First-principles data

1. polar orthorhombic (Pca21) HfO2 with Lu on 6.25% of the cation sites and compensating vacancies on 1.56% of the O sites, (111) film at -2% biaxial strain, one quasi-random Hf30Lu2O63 cell, uniform polarization reversal with the polar and spacer layers swapping roles: r2SCAN+rVV10 mean anion displacement between the two polarization states, relative to the cations 0.571 angstrom, path-averaged effective charge of an anion -1.96 e
2. hydroxylated (001) face of anatase-phase TiO2 bearing 4.7 terminal OH groups per square nanometer, surface Ti atom (bonded to 5 O, and to F of the adsorbate; 1.7 Å below the adsorbate-free surface's top heavy atom; Ti-O 1.75 to 2.14 Å, Ti-adsorbate F 2.03 Å) beside intact adsorbed MoF6, coverage 0.78 per nm²: HSE06 ΔSCF on r2SCAN+rVV10 geometries (remark: its lab check passed, but had no case like this; the real surface's full reconstruction is left out; at best metastable, as a reacted form is lower; less sure for a transition metal in a compound) XPS chemical shift of Ti 2p3/2 from the substrate component 0.01 eV
3. zinc-blende cadmium(II) telluride, titanium atom occupying a cadmium lattice site, with the pure elements as reservoirs: HSE06 hybrid DFT (remark: a hybrid suits this metal reservoir poorly; not checked against measurements) midgap formation energy -0.16 eV, energetically most favorable charge state, Fermi level halfway between VBM and CBM 0.00 e, charge-state +1 formation energy (EF at the VB maximum) -0.87 eV, charge-state 0 formation energy (EF at the VB maximum) -0.16 eV
4. SiO2 on the polar faces of 4H-SiC, O vacancy (charge +2; 2.7 Å into the amorphous SiO2 from the interface at the Si face (0001) of 4H-SiC; nearest its centre are Si at 1.3 Å, Si at 1.4 Å and O at 2.3 Å) in a stack: PBEsol on HSE06 geometries (remark: atoms' shifts narrowly missed their lab check; one small model of the interface) defect-induced initial-state Si 2p CLS of a single atom at 3.8 Å from the centre of the defect 0.76 eV, defect-induced initial-state C 1s CLS of a single atom at 3.8 Å from the centre of the defect 2.14 eV
5. hexagonal vanadium disilicide [#180], one S atom captured by the Si monovacancy: RPBE on rescaled r2SCAN geometries (remark: not checked against measurements) log₁₀ cv for 50% S trapping at 100 °C (cv in vacancies per host atom) -87.3, log₁₀ cv for 50% S trapping at 400 °C (cv in vacancies per host atom) -48.7, log₁₀ cv for 50% S trapping at 800 °C (cv in vacancies per host atom) -30.8
6. Ru2Si [Pnma], free-standing 0.2 nm thick (010) film, 1 atomic layer: r2SCAN meta-GGA (remark: magnetic here, unlike the bulk, perhaps spuriously) density of states at the Fermi level 0.653 states/(eV atom)
7. a shorted capacitor of polar (Pca21) Hf0.5Zr0.5O2 (111) between Rh(111) electrodes, 6 cation planes thick, ordered alloy, fcc Rh strained to fit the film, abrupt single-domain model, polarization counted from cubic fluorite, with 1/2 F added for each outermost cation at its top interface, polarized away from the top interface: r2SCAN+rVV10 (remark: the same calculation in HSE06 missed its lab check) n-type Schottky barrier with polarisation pointing away from the interface 2.10 eV, n-type Schottky barrier with polarisation pointing towards the interface 2.19 eV, hole barrier height for polarization directed away from the interface 2.51 eV, hole injection barrier at the electrode to which the polarization points 2.42 eV
8. ordered Hf0.5Zr0.5O2 [#7], aluminum atom occupying a zirconium lattice site next to a lanthanum atom occupying a zirconium lattice site, polar orthorhombic phase, Hf and Zr in alternate (001) planes, charge -1, spin 1/2, about C1 symmetry, nucleus: O with 1 O at 2.09 Å, 2 Hf at 2.14 to 2.21 Å and 1 Zr at 2.15 Å, with the most spin: HSE06 hybrid DFT (remark: this charge is never the stable one) ¹⁷O A-tensor eigenvalue of smallest magnitude -2.84 MHz, principal component of A(¹⁷O) with the second-largest magnitude -3.37 MHz, ¹⁷O A-tensor eigenvalue of largest magnitude -249 MHz, core spin-polarisation contribution to A_iso(¹⁷O) 70.2 MHz
9. single Nb-for-Cu substitution in the uppermost atomic plane of Cu(111): RPBE on rescaled rev-vdW-DF2 geometries (remark: the same calculation in rev-vdW-DF2 missed its lab check on pure metals) formation energy of substitutional Nb on the Cu site (referenced to the elemental solids) 1.57 eV, segregation energy E_seg with respect to the same type of site at a depth of 4.1 Å (negative if this site is favoured) 0.40 eV
10. SiH3N(CH3)2(a) → N(CH3)2(a) + SiH3(a) on Si-terminated NiSi2(111) with 5.2 adsorbed CH2CHCH2 per nm², 1.15 nm² cell: harmonic transition-state theory on RPBE//rev-vdW-DF2 (remark: the layer has a lower arrangement that the search missed; the barrier may be too high, as the path starts above the reactants' lowest state; the surface itself rearranges; the search may have missed a lower arrangement of the layer; the path may rise further; only an estimate, as no saddle converged; may be too fast, as any rise to the separated fragments isn't counted) log10 of the reactive sticking coefficient at 300 °C, neglecting site blocking by the layer -40.0
11. Mg substitution for Si at the (011) TB in MnP-type NiSi, one solute atom per 0.66 nm²: RPBE (remark: not checked against measurements) segregation energy at the most stable site, relative to a substitutional site in bulk NiSi (negative = favorable segregation) 0.08 eV
12. polar orthorhombic hafnium dioxide [#29], magnesium atom occupying a hafnium lattice site next to an oxygen vacancy, charge -1, spin 1/2, on the O site with 3 Hf at a mean 2.10 Å, about C1 symmetry, nucleus: O with 4 Hf at 2.06 to 2.25 Å, 5.46 Å from the atom with the most spin: HSE06 hybrid DFT (remark: the electron may be partly the host's own) isotropic part of the ¹⁷O hyperfine tensor -11.9 MHz, ¹⁷O dipolar hyperfine coupling T (A∥ = a_iso + 2T) -1.61 MHz, ¹⁷O quadrupole coupling constant -1.17 MHz, η_EFG 0.50, spin-up minus spin-down electron count in the atom's Voronoi cell 0.011 electrons, spin-up minus spin-down s occupation in the atom's PAW sphere 0.001 electrons